crystal  symmetry  case  theory  surface energy [J/m2]
Ta3Ga2  P4/mbm  (201) surface  r2SCAN  2.48